Simulation summary

Crystal, Space group, System, Method, Remark, Result
β-Si3N4(0001) with 6.0 NH2 and 6.0 NH per nm², -, "band of the symmetric Si-O stretch of O bonded to C and Si (mixed with the motion of the slab's own bonds; the lower in wavenumber of 2 such; one mode per cell) at the reacting site after the step N-H* + Si(nPr)(OMe)3 → N-Si(nPr)(OMe)2* + MeOH, 1.5 nm² cell", r2SCAN+rVV10, "such values missed their lab check in r2SCAN+rVV10; the product may have lower forms; less sure, as it couples to atoms that were held", ω_harm 657 1/cm; harmonic frequency of the deuterated isotopologue (D replacing H) 613 1/cm
amorphous InGaZnO4 slab bearing 6.9 OH per square nanometer of surface, -, "band of the bend of OH bonded to Ga and In (one mode per cell) at the reacting site before the step O-Si(SiCl3)Cl2* + H2O → O-Si(SiCl3)Cl(OH)* + HCl (earlier: Si2Cl6 binds at O-H and loses Cl as HCl; SiCl3 = trichlorosilyl), 1.2 nm² supercell", rev-vdW-DF2, "such values missed their lab check in r2SCAN+rVV10; one small patch, and a learned potential made the glass", ω_harm 959 1/cm
hexagonal La2O3, -, "vacancy–nitrogen complex (V_O–N_O), charge 0, at a 4-fold site of O and a 6-fold site of O, Cs symmetry, local vibrational mode: the only one", PBEsol at r2SCAN's lattice, "its lab check passed, but had no case like this; may lie within the host's longitudinal optical band", harmonic vibrational wavenumber 541 1/cm
hydrogen-terminated silicon (100)-(2×1) with one hydrogen atom at each end of every dimer, -, "band of the umbrella of CH3 bonded to N (2 modes per cell) at the reacting site after the step Si-H* + Mo(NtBu)2(NMe2)2 → Si-Mo(NtBu)2(NMe2)* + HNMe2, 1.2 nm² supercell", rev-vdW-DF2, the product may have lower forms, ω_harm (intensity-weighted mean) 1382 1/cm
2H-WS2, -, "nitrogen–nitrogen complex (N_S–N_S), 2H polytype, at the measured lattice, charge 0, Cs symmetry, local vibrational mode: the highest of 8, shared by the defect's N and N", PBEsol, -, harmonic vibrational wavenumber 616 1/cm
adsorbate-free Mo(110), -, "band of the in-plane vibration of H bonded to three Mo (mixed with the up-and-down vibration of H bonded to three Mo; the 3rd highest in wavenumber of 3 such; 2 modes per cell) at the reacting site after the step SiH3* → SiH2* + H* (earlier: SiH4 dissociates at its bond to H), 1.1 nm² supercell", PBEsol, such values missed their lab check in r2SCAN+rVV10; the product may have lower forms, ω_harm (intensity-weighted mean) 796 1/cm
wurtzite AlN, P63mc, "B on Al's site next to Y on Al's site, charge +1, Cs symmetry, local vibrational mode: the highest of 2, mainly a stretch of N-B", r²SCAN, -, harmonic vibrational wavenumber 1095 1/cm; ω_harm (defect B: ¹¹B → ¹⁰B) 1128 1/cm; harmonic vibrational frequency with one ¹⁴N atom 1.46 Å from the defect's B replaced by ¹⁵N 1083 1/cm
cubic GaAs, -, "vacancy–boron complex (V_Ga–B_Ga), charge -1, Cs symmetry, local vibrational mode: the 2nd highest of 3", HSE06 at r2SCAN's lattice, -, harmonic frequency calculated in the 64-atom host supercell with one k-point 516 1/cm